Computed values

At the hybrid DFT (HSE06) level, Y on Al's site next to Y on Al's site in α-Al2O3 (R-3c) (charge -1, spin 1/2, about C1 symmetry, nucleus: Y with 7 O at 2.09 to 3.02 Å, part of the defect, 3.25 Å from the atom with the most spin) (remark: hardly checked against measurements for such a metal; the orbital term is left out, and may be large; the isotropic part lacks core polarization) shows a smallest-magnitude principal value of the ⁸⁹Y hyperfine tensor of -20.3 MHz, a ⁸⁹Y principal hyperfine coupling constant (intermediate in magnitude) of -25.2 MHz and a ⁸⁹Y HFC principal value (largest in magnitude) of -32.4 MHz. According to hybrid DFT (HSE06), a nearest-neighbor Hᵢ–N_{O} pair in C-type Y₂O₃ (charge -1, spin 1/2, about C1 symmetry, nucleus: Y with 6 O at 2.24 to 2.39 Å, 3.78 Å from the atom with the most spin) (remark: hardly checked against measurements for such a metal; this charge is never the stable one; the orbital term is left out, and may be large; the isotropic part lacks core polarization) has a smallest-magnitude principal value of the ⁸⁹Y hyperfine tensor of -22.1 MHz, a ⁸⁹Y principal hyperfine coupling constant (intermediate in magnitude) of -23.3 MHz and a ⁸⁹Y HFC principal value (largest in magnitude) of -31.3 MHz.